With HSE06, we obtain for the (010) surface of LaYO3 (space group Imma) (ending in half a plane of LaO over O, from the bulk band edges) an E_vac − E_CBM of -1.05 eV.